At the optB88-vdW//rev-vdW-DF2 level, CH2OH(ads) on Rh(111) (remark: the same calculation in rev-vdW-DF2 missed its lab check) shows a formation energy (against CH4(g), H2O(g) and H2(g)) of 0.87 eV.
According to r2SCAN+rVV10//rev-vdW-DF2, HCOO adsorbed on Ru(0001) precovered with 9.8 CO per nm² (1.02 nm² cell) (remark: the same calculation in rev-vdW-DF2 missed its lab check on clean surfaces) has a formation energy (against H2O(g), CH4(g) and H2(g)) of 0.87 eV and a change in adsorption energy from the clean surface (positive if weaker) of 0.14 eV.